Computed values

HSE06 gives neutral antisite manganese on the thallium sublattice in MnCdTl2F6 in Fm-3m (30-atom cell, from the pure elements) (remark: doubtful: it includes the strain energy of another functional's geometry) a formation energy of 1.54 eV.
LDA predicts that the (001) surface of BaCu2S2 in Pnma (10.2 Å film) has an electron affinity of 2.04 eV.
r2SCAN+SOC predicts that neutral antisite arsenic on the phosphorus sublattice in Al2PAs in R-3m (32-atom cell) has a density of states within about 0.4 eV of the Fermi level of 0.280 states/eV per atom.
PBEsol gives Au2PdNi3Ta2 in C222 a calculated band gap of 0.00 eV.
r2SCAN predicts that an iron dopant on a cobalt site in Al5CoNb in P4/mmm (1 in 4) has a lattice constant a of 4.038 Å, a lattice constant c of 6.531 Å, a mean distance from the doped site to its 8 nearest neighbours of 2.390 Å and a change in volume per atom of 0.131 %.
r2SCAN gives Ge substituting for Si in ZrPd2Si2 in I4/mmm (1 in 10) a substitution energy of 0.55 eV.
PBEsol gives the (100) surface of Ti4Fe in I4/m (7.1 Å film) a surface energy of 2.43 J/m².
PBEsol predicts that a (101) slab of alpha-cristobalite SiO2 in P4_12_12 (4.1 Å film) has a calculated band gap of 5.51 eV. Experiment gives bulk SiO2 (amorphous, fused silica) a band gap of 9.0 eV (298 K).
PBEsol predicts that Ti2GeSi3 in Pmm2 has a volume of 14.3 Å³ per atom.
optB88-vdW gives the neutral cesium self-interstitial in Pb2SrCs2Se4 in C2/m (27-atom cell, from the pure elements) (remark: doubtful: it includes the strain energy of another functional's geometry) a formation energy of 0.76 eV.
HISS predicts that a (100) slab of Au6HfMg5 in C2/m (13.9 Å film) has a calculated band gap of 0.00 eV.
HSEsol predicts that a (010) slab of HgCd2S2Se in Imm2 (4.2 Å film) has an ionization energy of 6.13 eV.
optB88-vdW gives a neutral magnesium-site vacancy in Y3MgN in Pm-3m (40-atom cell, from the pure elements) (remark: doubtful: it includes the strain energy of another functional's geometry) a formation energy of 2.27 eV.
HSE06 predicts that a (010) slab of PdFeSb4 in P2_1/c (9.5 Å film) (remark: doubtful: the cells may differ in a second way, such as a distortion that only some of them made, so their differences needn't come from the stated change) has a density of states within about 0.2 eV of the Fermi level of 0.338 states/eV per atom.
PBEsol predicts that a (100) slab of AlCsTe2 in C2/c (11.1 Å film) has a calculated smallest direct gap of 1.865 eV.
r2SCAN+SOC predicts that a (0001) slab of Mo2VTi2 in R-3m (18.0 Å film) (remark: doubtful: it includes the strain energy of another functional's geometry) has a surface energy of 2.47 J/m².
MACE-MPA-0 (machine-learned potential) gives Sn2TiIn3O6 in C2/m a formation energy of -1.44 eV per atom.
r2SCAN predicts that AlInSe2 in I4/mcm has a volume of 25.7 Å³ per atom.
r2SCAN+rVV10 gives W substituting for Cd in rock-salt CdS in Fm-3m (1 in 16) (remark: doubtful: the moment doesn't fit the electron count, so bands are partly filled on this k-mesh) a net spin moment of the cell of 3.552 μB and a largest spin moment on one atom of 1.999 μB.
HLE16 predicts that a (010) slab of KRbSe5 in Cm (21.0 Å film) has a calculated band gap of 1.18 eV.
r2SCAN predicts that a neutral arsenic-site vacancy (site 3 of 4) in GaIn2As2Sb in P1 (36-atom cell) has a mean outward shift of the defect site's first shell of neighbours of -0.252 Å and a largest shift of a host atom of 0.847 Å.
HLE17 predicts that cubic CaSiO3 perovskite in Pm-3m has a calculated widest gap near the Fermi level of 4.332 eV and a calculated gap between filled and empty levels of 4.332 eV.
HSE06 predicts that AuPtScMg in F-43m has a density of states within about 0.2 eV of the Fermi level of 0.405 states/eV per atom and a mean Fermi velocity of 9.525 10⁵ m/s.
HISS gives a (010) slab of Zn2MgRb2Se4 in C2/m (6.0 Å film) a calculated band gap of 1.81 eV.